DFT results

Task: estimate the PBE result for Ga$_4$NAs$_3$ (Cmmm).
Answer: near-Fermi-level density of states (DOS, window half-width ≈ 0.2 eV) 0.452 states/eV per atom